PdPb4 (Ccce), -1% uniaxial strain along [010] by PBEsol → uniaxial stress, positive in tension -0.273 GPa
TiSnPb2O6 (Fm-3m, cubic), -1.5% (001) biaxial strain by PBEsol → volume 12.5 Å³ per atom
GeSi4C5 (Imm2, orthorhombic) by PBE → volume 10.9 Å³ per atom
SnSi (F-43m) by PBEsol → volume 26.9 Å³ per atom
Zn5S2Se2Te (Imm2) by PBEsol (remark: doubtful) → hole mass (harmonic mean over directions) 0.397 m_e
Sn4Ge2HfSiO16 (Fmmm, orthorhombic), +2.4% shear deformation between [001] and [010] by PET-OMat-S+D3(BJ) (machine-learned potential) → energy relative to the unstrained cell 1.007 meV/atom, shear stress 1.201 GPa
ZrHfO4 (I41/a, tetragonal) by SevenNet-l3i5 (machine-learned potential) → energy relative to the I-4m2 structure 41.85 meV/atom
SnCuAuAg (P3m1, trigonal), -2% (0001) biaxial strain by PBEsol (remark: doubtful) → energy relative to the unstrained cell 6.832 meV/atom